Computed values

| compound | symmetry | system | theory | remark | result |
|---|---|---|---|---|---|
| B2 RuAl | - | point defect Sn_Ru | DFT (r2SCAN) | not checked against measurements | diagonal component of the isotropic elastic dipole tensor, P11 = P22 = P33 (positive for lattice expansion) 11.7 eV |
| fcc Al | - | point defect Li_Al | DFT (r2SCAN) | the same calculation in PBEsol missed its lab check | diagonal component of the isotropic elastic dipole tensor, P11 = P22 = P33 (positive for lattice expansion) 0.0 eV |
| zinc-blende SiGe | F-43m | P on Si's site, an ordered alloy, in its lowest form at each charge | DFT (r2SCAN) | the same atoms are lower as another defect; not checked against measurements | isotropic elastic dipole in charge state +1 with the Fermi level at the VBM (positive for lattice expansion) -0.3 eV |
| B2 NiAl | - | point defect Nb_Al | DFT (r2SCAN) | not checked against measurements | diagonal component of the isotropic elastic dipole tensor, P11 = P22 = P33 (positive for lattice expansion) 7.8 eV |
| rock-salt TiC | Fm-3m | point defect Si_C | DFT (PBEsol) | not checked against measurements | diagonal component of the isotropic elastic dipole tensor, P11 = P22 = P33 (positive for lattice expansion) 17.7 eV |
| face-centered cubic Ir | - | point defect Nᵢ, in the lowest form on its migration path | DFT (r2SCAN) | the same calculation in PBEsol missed its lab check | diagonal component of the isotropic elastic dipole tensor, P11 = P22 = P33 (positive for lattice expansion) 24.8 eV |
| diamond cubic Si | Fd-3m | point defect Yᵢ, in its lowest form at each charge | DFT (r2SCAN) | the spin is unsure | one third of the trace of the isotropic elastic dipole tensor, Tr(P)/3, in the 0 charge state (positive if the defect expands the lattice) 12.7 eV |
| Au | Fm-3m | Cu on Au's site | DFT (PBEsol) | this method missed its lab check | diagonal component of the isotropic elastic dipole tensor, P11 = P22 = P33 (positive for lattice expansion) -5.2 eV |
| diamond-cubic Ge | Fd-3m | Ru on Ge's site, in its lowest form at each charge | hybrid DFT (HSE06) | - | one third of the trace of the isotropic elastic dipole tensor, Tr(P)/3, in the 0 charge state (positive if the defect expands the lattice) -2.1 eV |
| Nb | Im-3m | Mg on Nb's site | DFT (r2SCAN) | the same calculation in PBEsol missed its lab check | diagonal component of the isotropic elastic dipole tensor, P11 = P22 = P33 (positive for lattice expansion) 2.1 eV |
| rock-salt ZrN | - | point defect Ga_Zr | DFT (r2SCAN) | not checked against measurements | diagonal component of the isotropic elastic dipole tensor, P11 = P22 = P33 (positive for lattice expansion) -5.1 eV |
| bcc Fe | Im-3m | Ti on Fe's site | RPBE | this method missed its lab check | diagonal component of the isotropic elastic dipole tensor, P11 = P22 = P33 (positive for lattice expansion) 4.7 eV |
| fluorite-type CoSi₂ | - | point defect Ag_Co | RPBE | not checked against measurements | diagonal component of the isotropic elastic dipole tensor, P11 = P22 = P33 (positive for lattice expansion) 13.3 eV |
| cubic MgO | Fm-3m | point defect Alᵢ, in the lowest form on its migration path | DFT (r2SCAN) | not checked against measurements | isotropic elastic dipole in charge state +3 with the Fermi level at the VBM (positive for lattice expansion) 29.1 eV |
| zinc-blende AlAs | F-43m | interstitial Li, in the lowest form on its migration path | DFT (PBEsol) | not checked against measurements | isotropic elastic dipole in charge state +1 with the Fermi level at the VBM (positive for lattice expansion) 3.1 eV |
| δ-TiN | - | point defect Fe_Ti | RPBE | not checked against measurements | diagonal component of the isotropic elastic dipole tensor, P11 = P22 = P33 (positive for lattice expansion) -0.3 eV |
| 3C-SiC | F-43m | point defect Ga_Si, in its lowest form at each charge | DD-r2SCAN | not checked against measurements | isotropic elastic dipole in charge state -1 with the Fermi level at the VBM (positive for lattice expansion) 6.6 eV |
| bcc W | - | point defect Co_W | DFT (r2SCAN) | the same calculation in PBEsol missed its lab check | diagonal component of the isotropic elastic dipole tensor, P11 = P22 = P33 (positive for lattice expansion) -6.8 eV |
| c-BN | - | point defect Naᵢ, in the lowest form on its migration path | hybrid DFT (HSE06) | not checked against measurements | isotropic elastic dipole in charge state +1 with the Fermi level at the VBM (positive for lattice expansion) 32.8 eV |
| zinc-blende InP | - | point defect O_P, in its lowest form at each charge | hybrid DFT (HSE06) | - | one third of the trace of the isotropic elastic dipole tensor, Tr(P)/3, in the 0 charge state (positive if the defect expands the lattice) -8.3 eV |
| face-centered cubic Rh | - | point defect Zr_Rh | RPBE | the same calculation in PBEsol missed its lab check | diagonal component of the isotropic elastic dipole tensor, P11 = P22 = P33 (positive for lattice expansion) 9.6 eV |
| Ta | Im-3m | Rh on Ta's site | DFT (r2SCAN) | the same calculation in PBEsol missed its lab check | diagonal component of the isotropic elastic dipole tensor, P11 = P22 = P33 (positive for lattice expansion) -6.8 eV |
| C | Fd-3m | Re on C's site, in its lowest form at each charge | DFT (r2SCAN) | - | isotropic elastic dipole in charge state +1 with the Fermi level at the VBM (positive for lattice expansion) 41.6 eV |
| Cu | Fm-3m | Mg on Cu's site | DFT (PBEsol) | this method missed its lab check | diagonal component of the isotropic elastic dipole tensor, P11 = P22 = P33 (positive for lattice expansion) 5.6 eV |